Computed values

[DFT-r2SCAN] orthorhombic hafnium carbodiimide in Pbcn: E_f = -0.6 eV/atom
[r2SCAN+rVV10] triclinic CsSn15Te15F in P1: E_f = -0.4 eV/atom
[DFT-r2SCAN] CsNiCu5AlGe2 in P3m1: E_f = -0.1 eV/atom
[DFT-r2SCAN] tetragonal SrIrO4 in I41/a: E_f = -1.5 eV/atom
[DFT-HSE06] orthorhombic LuBeAlO4 in Pnma: E_f = -3.3 eV/atom
[r2SCANh] BiTa3O9 in P21/m: E_f = -2.8 eV/atom
[r2SCAN+rVV10] tetragonal KTlTe2 in I4/mcm: E_f = -0.7 eV/atom
[DFT-r2SCAN] hexagonal HfAuIn in P-62m: E_f = -0.4 eV/atom